First-principles data

With r2SCAN+D3(BJ), we obtain for GeTe in Cmcm (remark: without LO-TO splitting) a highest zone-center phonon frequency of 270 cm⁻¹. When GeTe (rhombohedral, R3m) is measured, the highest zone-centre phonon is 122 cm⁻¹ (A1 mode, Raman).